First-principles data

According to r²SCAN+rVV10, antipolar orthorhombic (Pbca) ZrO2 with In on 6.25% of the cation sites and compensating vacancies on 1.56% of the O sites (clamped to the polar phase's (001) plane at +2% biaxial strain, in its own lowest orientation, one quasi-random Zr30In2O63 cell) has an In effective coordination number of 6.3, a d_mean(In), bond length of 2.203 Å, a Zr effective coordination number of 6.7, a d_mean(Zr), bond length of 2.159 Å, an O effective coordination number of 3.4 and a d_mean(O), bond length of 2.159 Å.